Calculated properties

LC-ωPBE-D3(BJ)/SMD//B3LYP-D4 run on aqueous oxidation of the Si-P bond of Si(OH)3-PH2 (a cluster model of phosphorus-doped silicon) by HO2⁻, microsolvated by 3 additional H2O, c(etchant) = 1 mol/L, oxidation in multiple steps (remark: this method missed its lab check) finished: Gibbs energy barrier at 25 °C (largest rise from the reactants or any minimum reached first) = 83.2 kJ/mol, log10 of the Eyring rate per bond in s⁻¹ (25 °C, 1 mol/L of etchant) = -1.8
ωB97M-V/SMD//B3LYP-D4 run on reaction of H3O⁺(aq) with the ZnS model cluster Zn(OH)(H2O)2-SH that hydrolyzes the Zn–S bond, reactants plus 3 explicit H2O, etchant conc. 1 M, hydrolysis route (remark: this method missed its lab check; the metal has fewer neighbors than in many solids, so may react far more easily than its film; the metal may hold too few waters; ωB97M-V's barriers on metals are below measured ones) finished: Gibbs energy barrier at 25 °C (largest rise from the reactants or any minimum reached first) = 55.6 kJ/mol, log10 of the Eyring rate per bond in s⁻¹ (25 °C, 1 mol/L of etchant) = 3.1
PBE0-D3(BJ)/SMD//B3LYP-D4 run on the aqueous cleavage of the Al-O bond of Al(OH)2(H2O)-OSi(OH)3 (a cluster model of a silicate of Al) by acetic acid, 3 further explicit waters, etchant at 1 mol/L, an alternative to the lowest path found, a path on which the metal first binds the new group (remark: this method missed its lab check; the metal has fewer neighbors than in many solids, so may react far more easily than its film; the metal may hold too few waters; ωB97M-V's barriers on metals are below measured ones; forms with a further bridge, which can be much lower, were left out) finished: Gibbs energy barrier at 25 °C (largest rise from the reactants or any minimum reached first) = 50.6 kJ/mol
PBE0-D3(BJ)/SMD//B3LYP-D4 run on wet-etch step in which aqueous HF2⁻ breaks the Si-Ge bond of the SiGe cluster model Si(GeH3)(OH)2-GeH3, 1 additional explicit water molecule(s), etchant 1 mol/L, associative pathway (remark: this method missed its lab check; with so few waters the barrier may be far off; ωB97M-V's barriers for Ge and SiGe are far above those from measured etch rates) finished: Gibbs energy barrier at 25 °C (largest rise from the reactants or any minimum reached first) = 51.6 kJ/mol, log10 of the Eyring rate per bond in s⁻¹ (25 °C, 1 mol/L of etchant) = 3.8
ωB97M-V/SMD//B3LYP-D4 run on silicon–nitrogen bond rupture by H2O in a cluster model of polysilazane or hydrogen-rich nitride, SiH(NH2)2-NHSiH3, with assistance from H3PO4(aq), associative pathway, 3 additional explicit waters, etchant concentration 1 mol/L (remark: this method missed its lab check; probably overstates the barrier, as another protonated group would leave first; another of the molecules may react from a side branch more easily; ωB97M-V's Si-N barriers are far below those from measured etch rates) finished: Gibbs energy barrier at 25 °C (largest rise from the reactants or any minimum reached first) = 52.1 kJ/mol, log10 of the Eyring rate per bond in s⁻¹ (25 °C, 1 mol/L of etchant) = 3.7
LC-ωPBE-D3(BJ)/SMD//B3LYP-D4 run on splitting of Si(CH3)(OH)2–OSiH3 (a cluster mimicking low-k organosilica) at the Si–O bond by HF under aqueous conditions, 6 added explicit waters, c(etchant) = 1 mol/L, associative path instead of the lowest path located (remark: this method missed its lab check) finished: Gibbs energy barrier at 25 °C (largest rise from the reactants or any minimum reached first) = 65.2 kJ/mol
ωB97M-V/SMD//B3LYP-D4 run on neutral aqueous hydrolysis of In(OH)2(H2O)–AsH2 (a cluster mimicking InAs) at the In–As bond, 1 further explicit water, in pure water, hydrolysis (remark: this method missed its lab check; the metal has fewer neighbors than in many solids, so may react far more easily than its film; the metal may hold too few waters; ωB97M-V's barriers on metals are below measured ones) finished: Gibbs energy barrier at 25 °C (largest rise from the reactants or any minimum reached first) = 104.8 kJ/mol, log10 of the Eyring rate per bond in s⁻¹ (25 °C, in pure water) = -5.6
PBE0-D3(BJ)/SMD//B3LYP-D4 run on Si(OSiH3)2(OH)–CH3 + NH2O⁻(aq) (Si–C cleavage, low-k SiCOH cluster model), 3 added explicit waters, c(etchant) = 1 mol/L, associative path instead of the lowest path located (remark: this method missed its lab check) finished: Gibbs energy barrier at 25 °C (largest rise from the reactants or any minimum reached first) = 156.3 kJ/mol